DFT results

methylated amorphous SiO2 (a model of SiOCH), with 2.8 Si-CH3 and 1.4 OH per nm², reaction O-[C3H9Si]* + Ru(dmpd)2 → O-Ru(dmpd)* + [C3H9Si]dmpd (Ru(dmpd)2 = bis(2,4-dimethylpentadienyl)ruthenium) at a full inhibitor layer of (dimethylamino)trimethylsilane (bound by SiMe3(NMe2) + H* → SiC3H9* + C2H7N; 0.7 per nm²), 1.45 nm² cell by optB88-vdW//r2SCAN+rVV10 (remark: not checked against measurements; from a constrained structure, not a true saddle; one patch of a glass that a learned potential made; the slab may have a lower form) → transition-state level, with the zero of energy at the separated reactants 2.04 eV, ETS − EIS, with the adsorbed state as initial state (IS) 2.94 eV
clean (110) facet of Mo, reaction [C2H5S]* + MoO2Cl2 → Cl* + [C2H5S]MoO2Cl* at a full inhibitor layer of ethanethiol (bound by EtSH → C2H5S* + ½ H2; 5.9 per nm²), 1.54 nm² cell by r2SCAN+rVV10 (remark: not checked against measurements; from a constrained structure, not a true saddle; its electronic state is in doubt; the top may be a constrained point on the way into the layer) → transition-state level, with the zero of energy at the separated reactants 0.14 eV
amorphous Si3N4 with 4.3 NH2 and 4.3 NH per 100 Å² of surface, reaction Mo(CO)6 → Mo(CO)5* + CO at a full inhibitor layer of acetylacetone (enol) (bound by Hacac + NH2* → C5H7O2* + NH3; 3.4 per nm²), 1.16 nm² cell by rev-vdW-DF2//r2SCAN+rVV10 (remark: not checked against measurements; from a constrained structure, not a true saddle; its edge-sharing tetrahedra may be unusually reactive; one patch of a glass that a learned potential made; the slab has a lower form) → transition-state level, with the zero of energy at the separated reactants 5.76 eV, ETS − EIS, with the adsorbed state as initial state (IS) 6.19 eV, transition-state energy difference between the inhibited and uninhibited surfaces (inhibited − uninhibited, each at its best site) 5.10 eV
amorphous HfO2 with 6.7 OH per nm², reaction O-H* + HfCp(NMe2)3 → O-Hf(C5H5)(NMe2)2* + HNMe2 (HfCp(NMe2)3 = (cyclopentadienyl)tris(dimethylamido)hafnium) at a full inhibitor layer of butanethiol (bound by BuSH + OH* → C4H9S* + H2O; 3.3 per nm²), less one molecule per cell,, 1.19 nm² cell by HSE06-D3(BJ)//r2SCAN+rVV10 (remark: not checked against measurements; an unconfirmed saddle; one patch of a glass that a learned potential made) → transition-state level, with the zero of energy at the separated reactants -0.69 eV, ETS − EIS, with the adsorbed state as initial state (IS) 0.21 eV, transition-state energy difference between the inhibited and uninhibited surfaces (inhibited − uninhibited, each at its best site) 1.06 eV
clean (0001) facet of Ru, reaction [C8H10N]* + HfCp(NMe2)3 → NMe2* + [C8H10N]Hf(C5H5)(NMe2)2* (HfCp(NMe2)3 = (cyclopentadienyl)tris(dimethylamido)hafnium) at a full inhibitor layer of N,N-dimethylaniline (bound by PhNMe2 → C8H10N* + ½ H2; 1.9 per nm²), 1.57 nm² cell by r2SCAN+rVV10 (remark: not checked against measurements; from a constrained structure, not a true saddle) → transition-state level, with the zero of energy at the separated reactants 4.20 eV, ETS − EIS, with the adsorbed state as initial state (IS) 5.07 eV
a-SiOCN (11 at.% H, Si40O40N18C10H14 supercell), reaction Si-N + H2 → Si-H + H-N of one molecule with one Si-N bond, lowest found in a search over such bonds by PBE0-D3(BJ) on r2SCAN+rVV10 geometries (remark: barely checked against measurements; the glass is a bond-switching model; probably about 0.2 eV too low, to judge by coupled cluster on molecules) → ETS (vs. free gas + empty glass) 1.72 eV
clean (110) facet of W, reaction Si2Cl6 → Si2Cl5* + Cl*, 1.13 nm² cell by optB88-vdW//r2SCAN+rVV10 (remark: r2SCAN+rVV10 missed its lab check on barriers) → transition-state level, with the zero of energy at the separated reactants -0.50 eV
a-Al2O3 (7.2 OH/nm²), reaction SiH3Cl → SiH3* + Cl*, 1.11 nm² cell by r2SCAN+rVV10 (remark: this method missed its lab check on barriers; a lower path may exist; one patch of a glass that a learned potential made; the slab has a lower form) → transition-state level, with the zero of energy at the separated reactants 0.17 eV
Si(100)-(2×1) with H-Si-Si-H surface dimers (one H per dimer atom), reaction Ru(tmm)(CO)3 → Ru(tmm)(CO)2* + CO (Ru(tmm)(CO)3 = tricarbonyl(trimethylenemethane)ruthenium) at a full inhibitor layer of butylphosphonic acid (bound by BuPO3H2 + H* → PC4H10O3* + H2; 5.1 per nm²), less one molecule per cell,, 1.18 nm² cell by rev-vdW-DF2//r2SCAN+rVV10 (remark: not checked against measurements; from a constrained structure, not a true saddle) → transition-state level, with the zero of energy at the separated reactants 5.75 eV, ETS − EIS, with the adsorbed state as initial state (IS) 6.25 eV, transition-state energy difference between the inhibited and uninhibited surfaces (inhibited − uninhibited, each at its best site) 4.45 eV
amorphous organosilicate dielectric (SiCOH) with a CH2 bridge fraction of 0.25 (model composition Si32C16O48H32), reaction Si-C + HF → Si-F + H-C of one molecule with one Si-C bond, at one 1.86 Å bond picked for a low transition state, with the attacked Si bonded to 2 O and 2 C, and the leaving C to 2 H and 2 Si at angles of 105°, 106° and 126° to the bond by rev-vdW-DF2 on r2SCAN+rVV10 geometries (remark: barely checked against measurements; the glass is a bond-switching model; probably about 0.2 eV too low, to judge by coupled cluster on molecules) → ETS (vs. free gas + empty glass) 1.20 eV, energy barrier relative to the most stable pre-reaction complex at the bond 1.56 eV
low-k organosilicate glass (SiCOH) with a 1:3 CH3:Si ratio (Si30C10O55H30 supercell), reaction Si-O + HF → Si-F + H-O of one molecule with one Si-O bond, mean over 3 typical bonds by r2SCAN on r2SCAN+rVV10 geometries (remark: barely checked against measurements; the glass is a bond-switching model; probably about 0.2 eV too low, to judge by coupled cluster on molecules; at some sites a higher saddle may lie on the way) → ETS (vs. free gas + empty glass) 1.09 eV, energy barrier relative to the most stable pre-reaction complex at the bond 1.44 eV
hydroxylated wurtzite ZnO(0001) (5.6 bridging OH/nm²), reaction Hf(NMe2)4 → Hf(NMe2)3* + NMe2* (with further changes of bonds; Hf(NMe2)4 = tetrakis(dimethylamido)hafnium), 1.08 nm² cell by HSE06-D3(BJ)//r2SCAN+rVV10 (remark: r2SCAN+rVV10 missed its lab check on barriers; crowded by its periodic images; the polar slab has an unscreened field; the saddle may be that of another motion) → transition-state level, with the zero of energy at the separated reactants -3.07 eV
a-InGaZnO4 (6.9 OH/nm²), reaction Ru(tmm)(CO)3 → Ru(tmm)(CO)2* + CO (Ru(tmm)(CO)3 = tricarbonyl(trimethylenemethane)ruthenium) at a full inhibitor layer of butanethiol (bound by BuSH + OH* → C4H9S* + H2O; 5.2 per nm²), 1.16 nm² cell by optB88-vdW//r2SCAN+rVV10 (remark: not checked against measurements; from a constrained structure, not a true saddle; one patch of a glass that a learned potential made; the slab has a lower form) → transition-state level, with the zero of energy at the separated reactants 5.29 eV, ETS − EIS, with the adsorbed state as initial state (IS) 6.03 eV, transition-state energy difference between the inhibited and uninhibited surfaces (inhibited − uninhibited, each at its best site) 4.72 eV
a-Ta2O5 (4.7 OH/nm²), reaction Ru(tmm)(CO)3 → Ru(tmm)(CO)2* + CO (Ru(tmm)(CO)3 = tricarbonyl(trimethylenemethane)ruthenium) at a full inhibitor layer of acetylacetone (enol) (bound by Hacac + OH* → C5H7O2* + H2O; 3.1 per nm²), less one molecule per cell,, 1.27 nm² cell by HSE06-D3(BJ)//r2SCAN+rVV10 (remark: not checked against measurements; an unconfirmed saddle; one patch of a glass that a learned potential made; the slab has a lower form) → transition-state level, with the zero of energy at the separated reactants 0.71 eV, ETS − EIS, with the adsorbed state as initial state (IS) 1.67 eV, transition-state energy difference between the inhibited and uninhibited surfaces (inhibited − uninhibited, each at its best site) 0.07 eV
Si44N62H26 model of a-SiN:H with 20% hydrogen content, reaction Si-N + H2 → Si-H + H-N of one molecule with one Si-N bond, at one 1.71 Å bond picked as typical, with the attacked Si bonded to 4 N, and the leaving N to 3 Si at angles of 117° and 126° to the bond by rev-vdW-DF2 on r2SCAN+rVV10 geometries (remark: barely checked against measurements; the glass is a bond-switching model; probably about 0.2 eV too low, to judge by coupled cluster on molecules; the attacked bond doesn't fully break) → ETS (vs. free gas + empty glass) 2.61 eV, energy barrier relative to the most stable pre-reaction complex at the bond 2.48 eV
clean (111) facet of Cu, reaction HfCp(NMe2)3 → C11H22HfN3* + H* (by C-H scission; HfCp(NMe2)3 = (cyclopentadienyl)tris(dimethylamido)hafnium) at a full inhibitor layer of 1,2,4-triazole (bound by triazole → C2H2N3* + ½ H2; 5.4 per nm²), 1.48 nm² cell by optB88-vdW//r2SCAN+rVV10 (remark: not checked against measurements; an unconfirmed saddle; the inhibitors move aside, over an unknown barrier) → transition-state level, with the zero of energy at the separated reactants -0.15 eV, ETS − EIS, with the adsorbed state as initial state (IS) 1.41 eV, transition-state energy difference between the inhibited and uninhibited surfaces (inhibited − uninhibited, each at its best site) 0.38 eV